Simulation summary

- Zn,W-codoped polar orthorhombic ZrO2 (Pca2₁) with 6.25% Zn and 6.25% W on the cation sites, σ = 0, one Zr28Zn2W2O64 SQS supercell, coherent polarization reversal with polar/spacer layer exchange: r²SCAN (remark: not checked against measurements) energy of the reversed state relative to the start, with the dopants left in place 7.2 meV per formula unit, spontaneous polarization (half the charge switched along c) 47.5 μC/cm²
- Sr,Ta-codoped polar orthorhombic ZrO2 (Pca2₁) with 6.25% Sr and 12.5% Ta on the cation sites, stress-free, one Zr26Ta4Sr2O64 SQS, homogeneous ferroelectric reversal along the tetragonal-mediated path: r2SCAN+rVV10 (remark: not checked against measurements; the tetragonal structure is distorted) energy of the reversed state relative to the start, with the dopants left in place -13.7 meV per formula unit, spontaneous polarization (half the charge switched along c) 49.7 μC/cm²
- Ge,Sn-codoped polar orthorhombic ZrO2 (Pca2₁) with 3.12% Ge and 3.12% Sn on the cation sites, σ = 0, one Zr30GeSnO64 SQS supercell, coherent polarization reversal with polar/spacer layer exchange: r2SCAN+rVV10 (remark: not checked against measurements) energy of the reversed state relative to the start, with the dopants left in place 0.9 meV per formula unit, spontaneous polarization (half the charge switched along c) 47.4 μC/cm²
- Ba,Mo-codoped polar orthorhombic HfO2 (Pca2₁) with 3.12% Ba and 3.12% Mo on the cation sites, σ = 0, one Hf30BaMoO64 SQS supercell, coherent polarization reversal with polar/spacer layer exchange: GGA-PBEsol (remark: not checked against measurements) energy of the reversed state relative to the start, with the dopants left in place 1.5 meV per formula unit, spontaneous polarization (half the charge switched along c) 52.9 μC/cm²
- Sn-doped polar orthorhombic ZrO2 (Pca2₁) with Sn on 6.25% of cation sites, -2% biaxially strained (111) film, disorder represented by a single Zr30Sn2O64 SQS, concerted polarization flip along the tetragonal pathway: GGA-PBEsol (remark: not checked against measurements) energy of the reversed state relative to the start, with the dopants left in place -3.1 meV per formula unit, spontaneous polarization (half the charge switched along c) 57.0 μC/cm²
- polar orthorhombic ZrO2 (space group 29) with cation-site Mg at 6.25% and compensating O vacancies on 3.12% of the O sublattice, ε = +2% (biaxial), (001) film, Zr30Mg2O62 SQS supercell, uniform P reversal, spacer and polar layers trading places: r2SCAN+rVV10 (remark: not checked against measurements) energy of the reversed state relative to the start, with the dopants left in place 15.3 meV per formula unit, spontaneous polarization (half the charge switched along c) 37.1 μC/cm²
- Ti-doped polar orthorhombic Hf0.5Zr0.5O2 (Pca2₁) with Ti on 12.5% of cation sites, ε = 0% (biaxial), (111) film, Hf14Zr14Ti4O64 SQS supercell, uniform P reversal, spacer and polar layers trading places: GGA-PBEsol (remark: not checked against measurements) energy of the reversed state relative to the start, with the dopants left in place 0.0 meV per formula unit, spontaneous polarization (half the charge switched along c) 53.6 μC/cm²
- Mg,Mo-codoped polar orthorhombic ZrO2 (Pca2₁) with 3.12% Mg and 3.12% Mo on the cation sites, σ = 0, one Zr30MgMoO64 SQS supercell, coherent polarization reversal with polar/spacer layer exchange: r²SCAN (remark: not checked against measurements) energy of the reversed state relative to the start, with the dopants left in place -2.0 meV per formula unit, spontaneous polarization (half the charge switched along c) 49.0 μC/cm²
- Hf0.5Zr0.5O2:(Y,F) in the polar Pca2₁ phase, 3.12% cation-site Y and 1.56% anion-site F, σ = 0, one Zr16Hf15YO63F SQS supercell, coherent polarization reversal with polar/spacer layer exchange: r2SCAN+rVV10 (remark: not checked against measurements) energy of the reversed state relative to the start, with the dopants left in place 15.7 meV per formula unit, spontaneous polarization (half the charge switched along c) 52.3 μC/cm²
- Al,W-codoped polar orthorhombic Hf0.5Zr0.5O2 (Pca2₁) with 6.25% Al and 3.12% W on the cation sites, σ = 0, one Zr15Hf14Al2WO64 SQS supercell, coherent polarization reversal with polar/spacer layer exchange: r²SCAN (remark: not checked against measurements) energy of the reversed state relative to the start, with the dopants left in place 6.5 meV per formula unit, spontaneous polarization (half the charge switched along c) 38.5 μC/cm²
- Hf0.5Zr0.5O2:(Al,H) in the polar Pca2₁ phase, 3.12% cation-site Al and 1.56% anion-site H, σ = 0, one Zr16Hf15AlO63H SQS supercell, coherent polarization reversal with polar/spacer layer exchange: LDA (remark: not checked against measurements) energy of the reversed state relative to the start, with the dopants left in place 17.1 meV per formula unit, spontaneous polarization (half the charge switched along c) 54.2 μC/cm²
- polar orthorhombic (Pca21) Hf0.5Zr0.5O2 with Y on 3.12% of the cation sites and P on 3.12% of the cation sites, stress-free, one quasi-random Hf15Zr15YPO64 cell, uniform polarization reversal through the tetragonal structure: r²SCAN (remark: not checked against measurements) energy of the reversed state relative to the start, with the dopants left in place -6.4 meV per formula unit, spontaneous polarization (half the charge switched along c) 40.4 μC/cm²
- polar orthorhombic HfO2 (space group 29) with cation-site Pr at 6.25% and compensating O vacancies on 1.56% of the O sublattice, σ = 0, one Hf30Pr2O63 SQS supercell, coherent polarization reversal with polar/spacer layer exchange: r²SCAN (remark: not checked against measurements) energy of the reversed state relative to the start, with the dopants left in place 24.4 meV per formula unit, spontaneous polarization (half the charge switched along c) 45.5 μC/cm²
- polar orthorhombic HfO2 (space group 29) with cation-site Y at 6.25% and compensating O vacancies on 1.56% of the O sublattice, +3% biaxially strained (001) film, disorder represented by a single Hf30Y2O63 SQS, concerted polarization flip along the tetragonal pathway: LDA (remark: not checked against measurements; the tetragonal structure is no minimum here, so the path may pass by others) energy of the reversed state relative to the start, with the dopants left in place 13.7 meV per formula unit, spontaneous polarization (half the charge switched along c) 42.7 μC/cm²
- Mg,Nb-codoped polar orthorhombic HfO2 (Pca2₁) with 3.12% Mg and 6.25% Nb on the cation sites, σ = 0, one Hf29Nb2MgO64 SQS supercell, coherent polarization reversal with polar/spacer layer exchange: r2SCAN+rVV10 (remark: not checked against measurements) energy of the reversed state relative to the start, with the dopants left in place -1.7 meV per formula unit, spontaneous polarization (half the charge switched along c) 54.2 μC/cm²
- Sc,W-codoped polar orthorhombic ZrO2 (Pca2₁) with 12.5% Sc and 6.25% W on the cation sites, σ = 0, one Zr26Sc4W2O64 SQS supercell, coherent polarization reversal with polar/spacer layer exchange: r²SCAN (remark: not checked against measurements) energy of the reversed state relative to the start, with the dopants left in place -5.3 meV per formula unit, spontaneous polarization (half the charge switched along c) 46.1 μC/cm²